DFT results

Within AFQMC on cohesion (against r²SCAN+rVV10), rhombohedral KBaI3 (R3c) is found to have a correction by AFQMC to the cohesive energy of -0.06 eV per atom.
elpasolite K2LiInF6 was studied in AFQMC on cohesion (against r²SCAN), where its correction by AFQMC to the cohesive energy equals 0.01 eV per atom.
Within AFQMC on cohesion (against r²SCAN), trigonal Li2SnN2 (P-3m1) is found to have a correction by AFQMC to the cohesive energy of 0.09 eV per atom.
zinc-blende MgSe was studied in AFQMC on cohesion (against r²SCAN+rVV10), where its correction by AFQMC to the cohesive energy equals -0.12 eV per atom.
trigonal Mg2ZnAs2 (P3m1) was studied in AFQMC on cohesion (against r²SCAN+rVV10), where its correction by AFQMC to the cohesive energy equals -0.21 eV per atom.
chalcopyrite CuGaTe2 was studied in AFQMC on cohesion (against r²SCAN), where its correction by AFQMC to the cohesive energy equals 0.05 eV per atom.
Within AFQMC on cohesion (against r²SCAN+rVV10), CaCd2As2 (P-3m1) is found to have a correction by AFQMC to the cohesive energy of -0.33 eV per atom.
Within AFQMC on cohesion (against r²SCAN+rVV10), tetragonal Al2BiAs (I-42d) is found to have a correction by AFQMC to the cohesive energy of -0.06 eV per atom.
rhombohedral RbK2Ag3P2 (R-3m) was studied in AFQMC on cohesion (against r²SCAN+rVV10), where its correction by AFQMC to the cohesive energy equals -0.19 eV per atom.
Within AFQMC on cohesion (against r²SCAN+rVV10), trigonal CaCd2P2 (P-3m1) is found to have a correction by AFQMC to the cohesive energy of -0.29 eV per atom.
Within AFQMC on cohesion (against r²SCAN+rVV10), rhombohedral KBiTe2 (R-3m) is found to have a correction by AFQMC to the cohesive energy of -0.09 eV per atom.
monoclinic Ga2AlPSe3 (Cm) was studied in AFQMC on cohesion (against r²SCAN+rVV10), where its correction by AFQMC to the cohesive energy equals -0.06 eV per atom.
trigonal ZrSn2O6 (P-31m) was studied in AFQMC on cohesion (against r²SCAN), where its correction by AFQMC to the cohesive energy equals 0.07 eV per atom.
Be2PN3 (Cmc21) was studied in AFQMC on cohesion (against r²SCAN), where its correction by AFQMC to the cohesive energy equals -0.02 eV per atom.
CsNaZn3O4 (Cm) was studied in AFQMC on cohesion (against r²SCAN), where its correction by AFQMC to the cohesive energy equals 0.00 eV per atom.
Within AFQMC on cohesion (against r²SCAN), HgNb2O6 (C2/m) is found to have a correction by AFQMC to the cohesive energy of 0.05 eV per atom.
CdGeP2 chalcopyrite was studied in AFQMC on cohesion (against r²SCAN), where its correction by AFQMC to the cohesive energy equals 0.10 eV per atom.
Within AFQMC on cohesion (against r²SCAN+rVV10), CsAg2Cl3 (Immm) is found to have a correction by AFQMC to the cohesive energy of -0.09 eV per atom.
LiNbO3-type ZnSnO3 was studied in AFQMC on cohesion (against r²SCAN), where its correction by AFQMC to the cohesive energy equals 0.03 eV per atom.
Within AFQMC on cohesion (against r²SCAN), trigonal Sr2SiO4 (P-3m1) is found to have a correction by AFQMC to the cohesive energy of -0.04 eV per atom.
tetragonal AgGa2AsSe2 (I-4m2) was studied in AFQMC on cohesion (against r²SCAN+rVV10), where its correction by AFQMC to the cohesive energy equals -0.11 eV per atom.
trigonal NaAgCdSe2 (P3m1) was studied in AFQMC on cohesion (against r²SCAN), where its correction by AFQMC to the cohesive energy equals -0.01 eV per atom.
Within AFQMC on cohesion (against r²SCAN+rVV10), rhombohedral ordered Hg0.5Zn0.5Te0.5S0.5 (R3m) is found to have a correction by AFQMC to the cohesive energy of -0.15 eV per atom.
tetragonal Ag2GaBO4 (I-4) was studied in AFQMC on cohesion (against r²SCAN), where its correction by AFQMC to the cohesive energy equals -0.02 eV per atom.